{"compound": "In2Ga3AlAsP5", "space_group": "Cm", "method": "PBEsol", "mass per unit volume [g/cc]": 4.339, "mean nearest-neighbor separation [angstrom]": 2.398, "lattice parameter a [angstrom]": 14.76, "lattice parameter b [angstrom]": 3.953, "length of lattice vector c [angstrom]": 9.487, "β (conventional cell) [°]": 105.8}
{"compound": "Si2CO2", "system": "Ga substituting for Si in a sheet, 1 in 8", "method": "PBEsol", "calculated maximum bandgap in the neighbourhood of the Fermi energy [eV]": 1.615, "calculated energy of the lowest unoccupied state relative to the highest occupied state [eV]": 0.000}
{"compound": "intermetallic MoTi", "space_group": "Pm-3m", "system": "neutral Mo vacancy defect, supercell size: 32 atoms, chemical potential limit: Mo-rich", "method": "PET-OMat-S (machine-learned potential)", "E_form [eV]": 1.70}
{"compound": "NaCrO2", "space_group": "C2/m", "system": "Sr substituting for Na, 1 in 8", "method": "PBE", "remark": "doubtful: the moment doesn't fit the electron count, so bands are partly filled on this k-mesh", "total spin magnetic moment of the cell [Bohr magnetons]": 0.869, "highest spin moment of any atom [Bohr magnetons]": 2.837}